Computed values

Task: estimate the r2SCAN+rVV10 result for non-polar orthorhombic (Pbcn) HfO2 with Mg on 3.12% of the cation sites and Ta on 6.25% of the cation sites (stress-free, one quasi-random Hf29Ta2MgO64 cell).
Answer: volume per cation 36.18 Å^3